Calculated properties

Q: What does r2SCAN give for HfRu3Ga2 [P-3m1]?
A: The magnitude of e²qQ/h at the Ga site is 0.366 MHz and the highest zero-field quadrupole resonance frequency of the Ga nuclei is 0.183 MHz.

Q: What does r2SCAN+U give for Na2SrVO(PO4)2 [Pnma]?
A: The magnitude of e²qQ/h at the Sr site is 50.6 MHz, the highest zero-field quadrupole resonance frequency of the Sr nuclei is 8.28 MHz, the main component Vzz of the EFG tensor at V is -3.00 ×10²¹ V/m², the EFG asymmetry parameter η at the V site is 0.06, the magnitude of e²qQ/h at the V site is 3.77 MHz and the highest zero-field quadrupole resonance frequency of the V nuclei is 0.808 MHz.

Task: estimate the r2SCAN result for CaPd4GaSn2 [R-3m].
Answer: magnitude of e²qQ/h at the Ga site 11.3 MHz, highest zero-field quadrupole resonance frequency of the Ga nuclei 5.63 MHz, main component Vzz of the EFG tensor at Sn 11.5 ×10²¹ V/m² and EFG asymmetry parameter η at the Sn site 0.00

Q: What does r2SCAN give for TiNiRhIn [I-4m2]?
A: The magnitude of e²qQ/h at the In site is 29.8 MHz and the highest zero-field quadrupole resonance frequency of the In nuclei is 4.97 MHz.